Calculated properties

* a-SiO₂, surface OH number density = 4.1 per nm², etch step (*O)2SiF(OH) + HF(g) + HF(g) → (*O)2SiF2 + HF(g) + H2O(g) (HF replacing OH, with a second HF as the proton's relay), initial first coordination shell of one Si: F at 1.59 Å and O at 1.59, 1.61, 1.63 Å, in-plane cell area 1.45 nm²: ωB97M-V//r2SCAN+rVV10 with a CCSD(T) cluster correction (remark: not checked against measurements; one patch of a glass that a learned potential made; one site of one small amorphous model; the reference surface relaxed to a lower form; the surface is metastable, as it has a lower form) co-adsorption energy of both molecules before reaction (negative if bound) -0.95 eV, reaction energy (from the separated reactants to the separated products) -0.26 eV, reaction energy (from the separated reactants to the adsorbed products, before desorption) -1.15 eV, desorption energy of both gaseous products 0.89 eV